Calculated properties

When gaseous CF2=C=CF2 (name: tetrafluoroallene) is calculated with G0W0@ωB97X-D3(BJ)//ωB97X-D3(BJ) (remark: not checked against measurements), the ionization energy of occupied level 6, counted from the highest, degenerate levels grouped is 20.3 eV, the ionization energy of occupied level 7, counted from the highest, degenerate levels grouped is 20.9 eV, the ionization energy of occupied level 8, counted from the highest, degenerate levels grouped is 21.9 eV, the ionization energy of occupied level 9, counted from the highest, degenerate levels grouped is 24.3 eV, the ionization energy of occupied level 10, counted from the highest, degenerate levels grouped is 26.4 eV and the ionization energy of occupied level 11, counted from the highest, degenerate levels grouped is 38.8 eV.
We ran G0W0@ωB97X-D3(BJ)//ωB97X-D3(BJ) on gaseous MeC≡CMe (name: 2-butyne) (remark: not checked against measurements) and found that its ionization energy of occupied level 6, counted from the highest, degenerate levels grouped is 22.0 eV, its ionization energy of occupied level 7, counted from the highest, degenerate levels grouped is 24.0 eV and its ionization energy of occupied level 8, counted from the highest, degenerate levels grouped is 25.0 eV.
When gaseous O3 (name: ozone) is calculated with G0W0@ωB97X-D3(BJ)//ωB97X-D3(BJ) (remark: not checked against measurements; spin-contaminated), the ionization energy of occupied level 6, counted from the highest, degenerate levels grouped is 25.4 eV and the ionization energy of occupied level 7, counted from the highest, degenerate levels grouped is 33.2 eV.